Simulation summary

ordered In0.5Al0.5P (space group I-42d); r2SCAN (remark: signs depend on the cell's orientation); 63 component of the linear electro-optic tensor r -1.75 pm/V; 41 component of the linear electro-optic tensor r -1.64 pm/V
GaInMgF6 (space group P312); r2SCAN (remark: signs depend on the cell's orientation); 22 component of the linear electro-optic tensor r -1.43 pm/V; 41 component of the linear electro-optic tensor r 0.98 pm/V
sodium bromate (NaBrO3) (space group P213); r2SCAN (remark: signs depend on the cell's orientation); 41 component of the linear electro-optic tensor r -1.17 pm/V
gamma-eucryptite (LiAlSiO4) (space group Pc); r2SCAN (remark: signs depend on the cell's orientation); 33 component of the linear electro-optic tensor r 0.29 pm/V; 13 component of the linear electro-optic tensor r -0.25 pm/V; 31 component of the linear electro-optic tensor r 0.24 pm/V; 51 component of the linear electro-optic tensor r -0.20 pm/V; 62 component of the linear electro-optic tensor r 0.17 pm/V; 53 component of the linear electro-optic tensor r 0.15 pm/V
Cu3TaTeSe2S (space group Cm); r2SCAN (remark: signs depend on the cell's orientation); 53 component of the linear electro-optic tensor r 0.53 pm/V; 31 component of the linear electro-optic tensor r 0.28 pm/V; 33 component of the linear electro-optic tensor r -0.06 pm/V; 11 component of the linear electro-optic tensor r 0.03 pm/V
barium hexafluoroarsenate (Ba(AsF6)2) (space group P1); r2SCAN and r2SCAN+rVV10 (remark: signs depend on the cell's orientation); 33 component of the linear electro-optic tensor r -0.03 pm/V; 11 component of the linear electro-optic tensor r -0.03 pm/V; 53 component of the linear electro-optic tensor r 0.03 pm/V; 62 component of the linear electro-optic tensor r 0.03 pm/V; 51 component of the linear electro-optic tensor r 0.01 pm/V; 42 component of the linear electro-optic tensor r 0.01 pm/V
Nb2O13Se4 (space group Pc); r2SCAN (remark: signs depend on the cell's orientation); 21 component of the linear electro-optic tensor r 1.62 pm/V; 42 component of the linear electro-optic tensor r 1.62 pm/V; 33 component of the linear electro-optic tensor r 1.50 pm/V; 23 component of the linear electro-optic tensor r 0.89 pm/V; 62 component of the linear electro-optic tensor r -0.69 pm/V; 53 component of the linear electro-optic tensor r -0.54 pm/V
MgZnO2 (space group P3m1); r2SCAN (remark: signs depend on the cell's orientation); 33 component of the linear electro-optic tensor r -4.16 pm/V; 51 component of the linear electro-optic tensor r 1.38 pm/V; 13 component of the linear electro-optic tensor r 1.18 pm/V; 22 component of the linear electro-optic tensor r -0.34 pm/V